r²SCAN gives the point defect Sb_{Sn} in a sheet of ZrSnSe4 (substitution level 1/6) a substitution energy of 0.45 eV. LDA gives the point defect Sb_{Zn} in ordered Cd0.75Zn0.25S (space group P3m1) (at a (0001) biaxial strain of -2.4% (ordered structure's axes), site fraction 1/4) a substitution energy of 2.97 eV. r²SCAN gives the point defect Ge_{As} in ZrCuSiAs (space group P4/nmm) (substitution level 1/8) a substitution energy of 0.65 eV. r²SCAN predicts that the point defect P_{As} (site 1 of 8) in ordered In0.25Ga0.75As (space group Cm) (substitution level 1/24) (remark: doubtful: it includes the strain energy of another functional's geometry) has a substitution energy of -0.02 eV. r²SCAN gives S substituting for Sb (site 1 of 2) in In3PSb2 (space group P3m1) (1 in 8) a substitution energy of -0.34 eV. vdW-DF-cx predicts that the point defect Ta_{W} in ordered W0.5Mo0.5SSe (space group P-6m2) (substitution level 1/4) (remark: doubtful: it includes the strain energy of another functional's geometry) has a substitution energy of -0.59 eV. r²SCAN predicts that the point defect Cd_{Mg} (next to 8 Mg) in CaMg3 (space group Fm-3m) (substitution level 1/24) has a substitution energy of -0.28 eV. SevenNet-0 (machine-learned potential) predicts that the point defect Pt_{Co} (site 2 of 2) in NbMoCo6 (space group P-6m2) (substitution level 1/18) has a substitution energy of -0.50 eV. PET-OMAD-S (machine-learned potential) predicts that B substituting for Ge in chalcopyrite CdGeAs2 (space group I-42d) (1 in 8) has a substitution energy of 0.87 eV. optB86b-vdW gives the point defect O_{N} (next to 3 Ge) in ordered Ge1.5Si1.5N4 (space group P-6) (substitution level 1/16) (remark: doubtful: it includes the strain energy of another functional's geometry) a substitution energy of -0.24 eV. GGA-PBEsol gives the point defect Te_{Sb} (site 1 of 5) in In4Al2PSb5 (space group P3m1) (substitution level 1/15) a substitution energy of 0.02 eV. r2SCAN+rVV10 gives the point defect I_{S} in α-GeS (substitution level 1/16) a substitution energy of 1.52 eV. GGA-PBEsol predicts that the point defect Bi_{Si} (site 5 of 5) in HfSi5N8 (space group Pm) (substitution level 1/15) (remark: doubtful: it includes the strain energy of another functional's geometry) has a substitution energy of 7.28 eV. MACE-MPA-0 (machine-learned potential) predicts that the point defect Cd_{Li} in LiCl (space group R-3m) (+1% biaxial strain in the (111) plane, 1/16 doping) has a substitution energy of 2.61 eV. PET-OMAD-S (machine-learned potential) gives the point defect Al_{Zn} (10-fold site) in Lu2Zn17 (space group R-3m) (substitution level 1/34) a substitution energy of 0.10 eV. SevenNet-l3i5 (machine-learned potential) predicts that the point defect Ir_{Ru} in Co3Ru (space group P63/mmc) (substitution level 1/6) has a substitution energy of -0.14 eV.